Simulation summary

IrB [F-43m] | HSEsol, of the electrons alone, at long wavelengths | Δn 0.000 | index of refraction (n) 6.500
MgNiO$_{2}$ [R-3m] | HSE06, on the structure from r²SCAN+U, of the electrons alone, at long wavelengths | Δn 0.029 | index of refraction (n) 1.943
Zn16Zr15TiN32 [P1] | r²SCAN, of the electrons alone, at long wavelengths | Δn 0.114 | index of refraction (n) 2.626
CaYB$_{3}$O$_{7}$ [Cmm2] | r²SCAN, of the electrons alone, at long wavelengths | Δn 0.055 | index of refraction (n) 1.814
Hg$_{3}$AlSn$_{2}$F$_{9}$ [C2/m] | B3LYP, of the electrons alone, at long wavelengths | Δn 0.417 | index of refraction (n) 1.709
KLiSn2Te3 [P63mc] | r²SCANh, of the electrons alone, at long wavelengths | Δn 1.041 | index of refraction (n) 3.376
ZnTeO$_{3}$ [Pnma] | r²SCANh, of the electrons alone, at long wavelengths | Δn 0.162 | index of refraction (n) 2.154
Al$_{4}$SiTe$_{4}$ [I-4] | HSEsol, of the electrons alone, at long wavelengths | Δn 0.013 | index of refraction (n) 2.816